DFT results

4H-SiC, (H$_{i}$ + Cl$_{C}$) complex, 4H polytype, q = -1, S = 1/2, hexagonal C site, near-C1 symmetry / r2SCAN on HSE06 geometries / total spin population on the C atoms 0.32 electrons / total spin population on the Cl atoms 0.02 electrons / total spin population on the H atoms 0.00 electrons / total spin population on the Si atoms 0.66 electrons